Simulation summary

hydrogen transfer from CH₃CH₂CH₂CH₂* to the Sc/Si-terminated ScSi(010) surface (c < a < b axis convention) to give CH₃CH₂CH₂CH* and H* by optB88-vdW//rev-vdW-DF2 (remark: the same calculation in rev-vdW-DF2 missed its lab check) -> E_TS − E_IS, with the adsorbed reactant as initial state 1.68 eV